First-principles data

Task: estimate the GW (G₀W₀@PBE) result for tetragonal NaCsF2 in P4/mmm, #123.
Answer: calculated bandgap 7.14 eV

Task: estimate the DFT-PBE result for monoclinic ZrHfN2 in C2/m, #12 (C2/m ordering, 50% unlike pairs).
Answer: average DOS within approximately ±0.4 eV of the Fermi level 0.319 states/eV per atom

Q: What does DFT-PBE give for ScAlN2 in P4/mmm (-2% biaxial strain in the (110) plane) (remark: doubtful)?
A: The average high-frequency dielectric constant is 9.277.

Task: estimate the optB88-vdW result for CdI2-type HfS2.
Answer: average volume per atom 22.3 Å3/atom